fluorite-type CeO2 (111)/Co (0001) interface / r2SCAN+rVV10 with HSE06 band edges / Schottky barrier to the conduction band 0.83 eV
TaB2 (10-11) [P6/mmm] contact on Al2O3 (100) [C2/m] / r2SCAN+rVV10 with HSE06 band edges (remark: this method failed a lab check: a barrier's change between two metals on one substrate) / Schottky barrier to the conduction band 2.34 eV / Schottky barrier to the valence band 4.30 eV